At the r2SCAN meta-GGA level, Na3Tl3CoO8 [R-3m] shows an electrons per atom (filled shells, O 2p) of 5.0 and a band centre from the valence band top (filled shells, O 2p) of -2.31 eV. According to r2SCAN meta-GGA, D024 TiNi3 (remark: metallic, and in good metals electrons carry most of the heat) has an electronic thermal conductivity by Wiedemann Franz at 300 K of 31 W/(m K), a bulk over shear modulus of 1.99, a longitudinal sound speed of 6.62 km/s, a transverse sound speed of 3.63 km/s, a mean sound speed of 4.05 km/s, a Debye temperature of 536 K and a minimum lattice thermal conductivity of 1.5 W/(m K). At the r2SCAN meta-GGA level, cubic Ti3Sn [Pm-3n] shows a states at the Fermi level of 0.61 per eV per atom. According to r²SCAN+rVV10, monoclinic CaLa3Y2Te6 [C2/m] has a states at the Fermi level per eV per atom of its element (Ca 3d) of 0.30, a states at the Fermi level per eV per atom of its element (La 5d) of 1.15, a states at the Fermi level per eV per atom of its element (La 4f) of 0.23, a states at the Fermi level per eV per atom of its element (Y 4d) of 0.88, a states at the Fermi level per eV per atom of its element (Te 5s) of 0.005 and a states at the Fermi level per eV per atom of its element (Te 5p) of 0.079. According to r²SCAN+rVV10, La4As2SeS [Imma] has an interband ε2 (3 eV) of 5.2 and an interband ε2 (5 eV) of 7.4. According to r2SCAN meta-GGA, cubic Ba12Pd6Ag [Im-3] has a volume of 40.1 Å³/atom. According to r²SCAN+U, rhombohedral ZnNiO2 [R-3m] has a net magnetic moment of 0.00 μB/atom. At the r2SCAN meta-GGA level, orthorhombic Ru6Ga5Al [Cmmm] shows a wavelength (dip in reflectance) of 590 nm and a reflectance (dip in reflectance) of 23 %. At the r2SCAN meta-GGA level, HfTiAg [P4/nmm] shows a states at the Fermi level per eV per atom of its element (Hf 5d) of 0.54, a states at the Fermi level per eV per atom of its element (Ti 3d) of 0.68 and a states at the Fermi level per eV per atom of its element (Ag 4d) of 0.031. According to r²SCAN+SOC, LiSb2F7 [Pnma] has a valence spin splitting of 0.00 meV, a valence spin splitting coefficient α of 0.00 eV Å, a conduction spin splitting of 0.00 meV and a conduction spin splitting coefficient α of 0.00 eV Å. At the r²SCAN+U+rVV10 level, monoclinic NaMnInCl4 [P21/m] shows a band centre from the valence band top (filled shells, Cl 3p) of -2.54 eV. At the r²SCAN+rVV10 level, orthorhombic Y2SbSe [Pmmn] shows an interband ε2 (3 eV) of 8.6 and an interband ε2 (5 eV) of 8.0. According to r2SCAN meta-GGA, monoclinic Sr2Co2As2N [C2/m] (remark: metallic, and in good metals electrons carry most of the heat) has a bulk over shear modulus of 1.67, a longitudinal sound speed of 4.47 km/s, a transverse sound speed of 2.58 km/s, a mean sound speed of 2.87 km/s, a Debye temperature of 320 K and a minimum lattice thermal conductivity of 0.76 W/(m K). At the r2SCAN meta-GGA level, tetragonal ScZr2Ru5Si2 [P4/mbm] shows a mean Bader basin volume (Sc) of 9.8 Å³, a mean Bader basin volume (Zr) of 13.5 Å³, a mean Bader basin volume (Ru) of 19.9 Å³ and a mean Bader basin volume (Si) of 9.7 Å³. According to r2SCAN meta-GGA, tetragonal CeCoGe [P4/nmm] has an interband ε2 (3 eV) of 11 and an interband ε2 (5 eV) of 9.2. According to r2SCAN meta-GGA, monoclinic TiP2O7 (titanium pyrophosphate) [P21/c] has a distance to the next valence band of 0.00 eV.